{"compound": "ordered PbZr0.5Ti0.5O3", "space_group": "No. 160", "method": "SevenNet-l3i5+D3(BJ) (machine-learned potential)", "formation energy [eV/atom]": -2.4}
{"compound": "ordered La5Ge1.5Si1.5", "space_group": "No. 189", "method": "MACE-MPA-0 (machine-learned potential)", "formation energy [eV/atom]": -0.6}
{"compound": "As2SeTe2", "space_group": "No. 166", "method": "PET-OMAD-S+D3(BJ) (machine-learned potential)", "formation energy [eV/atom]": -0.1}
{"compound": "Be3ZnS2Se2", "space_group": "No. 139", "method": "PET-OMAD-S (machine-learned potential)", "formation energy [eV/atom]": -0.4}
{"compound": "TiGeO4", "space_group": "No. 115", "method": "PBE", "remark": "doubtful: it includes the strain energy of another functional's geometry", "formation energy [eV/atom]": -2.1}
{"compound": "orthorhombic SrSnO3", "space_group": "No. 62", "method": "PBE", "formation energy [eV/atom]": -2.2}
{"compound": "Ni2AgCuAl2", "space_group": "Amm2", "method": "MACE-MPA-0 (machine-learned potential)", "formation energy [eV/atom]": -0.1}
{"compound": "paraelectric LiNbO3", "experimental value": "LiNbO3 (hexagonal, R3c): formation enthalpy -1365.2 kJ/mol (298 K)", "method": "PBEsol", "remark": "doubtful: it includes the strain energy of another functional's geometry", "formation energy [eV/atom]": -2.7}